Computed values

| formula | space group | case | theory | remark | result |
|---|---|---|---|---|---|
| Co-Ga-Sn compound Co₂Ga₂Sn | P-3m1 | - | DFT (PBEsol) | - | density of states within about 0.2 eV of the Fermi energy 0.721 states/eV per atom; Voigt–Reuss–Hill shear modulus 61.96 GPa; polycrystalline Young's modulus (Hill) 162.7 GPa; elastic modulus C11 231.4 GPa; elastic modulus C12 107.8 GPa; elastic modulus C13 83.78 GPa |
| MnCo2Tl3 | P4/mmm | - | PBEsol+SOC | - | density of states within about 0.2 eV of the Fermi energy 0.929 states/eV per atom; largest on-site spin moment 3.384 Bohr magnetons; maximum absolute local orbital moment 0.074 Bohr magnetons |
| B2 FeSi | - | - | DFT (PBEsol) | - | density of states within about 0.2 eV of the Fermi energy 0.352 states/eV per atom; mean magnitude of the group velocity on the Fermi surface 1.799 10⁵ m/s |
| Mn-Cu-Hg compound MnCu₄Hg₅ | P4/mmm | - | MS-PBEl | - | density of states within about 0.2 eV of the Fermi energy 0.306 states/eV per atom; largest on-site spin moment 4.020 Bohr magnetons |
| Au-Ag compound AuAg₆ | R-3m | at a pressure of 2.5 GPa | DFT-LDA | - | density of states within about 0.2 eV of the Fermi energy 0.274 states/eV per atom |
| Zr-Fe-Rh-Ga compound ZrFeRhGa | F-43m | - | DFT (r2SCAN) | - | density of states within about 0.2 eV of the Fermi energy 0.102 states/eV per atom; Voigt–Reuss–Hill shear modulus 100.1 GPa; polycrystalline Young's modulus (Hill) 256.4 GPa; elastic modulus C11 320.5 GPa; elastic modulus C12 131.5 GPa; elastic modulus C44 104.0 GPa |
| Hf-Fe-Al compound HfFeAl₅ | P4/mmm | at a pressure of 2.5 GPa | BEEF-vdW | - | density of states within about 0.2 eV of the Fermi energy 0.398 states/eV per atom |
| Ge₄SiC | P3m1 | at a pressure of 10 GPa | GAM | - | density of states within about 0.2 eV of the Fermi energy 0.132 states/eV per atom |
| Sr-Au-Ga compound SrAuGa₆ | P4/mmm | - | DFT-LDA | - | density of states within about 0.2 eV of the Fermi energy 0.280 states/eV per atom |
| W-Ni compound WNi₇ | I4/mmm | - | vdW-DF-C09 | - | density of states within about 0.2 eV of the Fermi energy 1.017 states/eV per atom |
| BaNdV₂O₅ (barium neodymium vanadium oxide) | P4/mmm | constrained to the BaNdMn₂O₅ lattice | DFT (r2SCAN) | doubtful: the cell isn't fully relaxed | density of states within about 0.2 eV of the Fermi energy 0.632 states/eV per atom; degree of spin polarisation around EF 86.96 %; largest on-site spin moment 2.877 Bohr magnetons |
| CrV3P4 | Pm | - | optB88-vdW | - | density of states within about 0.2 eV of the Fermi energy 0.541 states/eV per atom |